First-principles data

TaNbSi2C4 in P3m1, B(Si) center (site 1 of 2), 1 in 8; DFT (PBEsol); cell length a: 3.172 angstrom; length of lattice vector c: 10.93 angstrom; average distance from the dopant site to its 4 nearest neighbors: 1.777 angstrom; atomic volume change ΔΩ/Ω0: -2.018 %
MgO in Fm-3m, (001) surface, 6.2 Å film; r2SCAN meta-GGA; surface energy σ: 1.10 J/m2 [observed: surface energy = 1.2 J/m² ((001) face, extrapolated to 0 K)]